Simulation summary

## gaseous GeCl3(SMe), name: trichloro(methanethiolato)germane
binary-encounter-Bethe (BEB) theory on G0W0 levels//ωB97X-D3(BJ) results
remark: not checked against measurements
Maxwellian electron-impact ionization rate coefficient at T_e = 2 eV: 4e-16 m³/s
Maxwellian electron-impact ionization rate coefficient at T_e = 3 eV: 3.7e-15 m³/s
Maxwellian electron-impact ionization rate coefficient at T_e = 5 eV: 2.6e-14 m³/s
Maxwellian electron-impact ionization rate coefficient at T_e = 10 eV: 1.4e-13 m³/s

## amorphous ternary oxide containing indium and gallium in a mole ratio of 1 to 1, O atom (bonded to 1 In and 2 Ga; 3.24 Å from the defect) at interstitial H (charge -1; as H on metal; nearest metals Ga at 1.5 Å, In at 2.3 Å, Ga at 3.2 Å, In at 3.3 Å and Ga at 3.3 Å)
LAK on r²SCAN geometries results
remark: such values missed their lab check; a learned potential made the glass; usually not the lowest form at this charge
¹⁷O quadrupole coupling C_Q (eQV_zz/h): 5.51 MHz

## Pd2In (No. 62)
r²SCAN with spin–orbit coupling results
remark: not checked against measurements
G/A (ballistic) across (111): 0.585 ×10¹⁵ S/m²
orientation-averaged ballistic conductance per unit area: 0.577 ×10¹⁵ S/m²

## pristine ZrN(100) surface, 0.84 nm² surface cell
RPBE//r²SCAN+rVV10 results
electron work function: 2.13 eV

## shorted thin-film capacitor of wurtzite-structured AlN(0001) with Ti-terminated TiN(111) as top and bottom electrodes, 8 cation planes thick, rock-salt TiN strained to fit the film, abrupt single-domain model, with 1/3 N removed for each outermost cation at its top interface, polarized toward the top interface, planes counted from the interface that the polarization points away from
r²SCAN+rVV10 results
remark: not checked against measurements
mean net Bader charge on the cations of cation layer 7: 2.18 e
mean net Bader charge on the cations of cation layer 8: 0.86 e

## amorphous In-Zn oxide (In:Zn = 1:3), In atom (bonded to 5 O at 2.09 to 2.25 Å), defect-free, quenched sample 7
r²SCAN with semicore states results
remark: such values missed their lab check, which had only other elements; a learned potential made the glass
¹¹⁵In quadrupolar coupling constant C_Q: 320 MHz

## rhombohedral perovskite lanthanum aluminum oxide, H_{i}, total spin moment of 1 μB in the 0 charge state and 0 μB in the -1 charge state
HSE results
remark: one charge is never the lowest (negative U); such energies were too low in their lab check
vertical emission energy for radiative electron capture at charge state 0: 0.17 eV
E_abs for electron photoemission to the conduction band from q = -1 (vertical): 3.59 eV
vertical luminescence energy for valence-band hole capture, initial defect charge -1: 1.88 eV
vertical photoionisation energy for hole release from charge state 0: 5.29 eV

## gaseous PdCp(OH), name: (cyclopentadienyl)(hydroxo)palladium
CCSD(T)//ωB97X-D3(BJ) results
remark: not checked against measurements; a ground state's spin is unsure; spin-contaminated
ionisation energy (vertical): 7.63 eV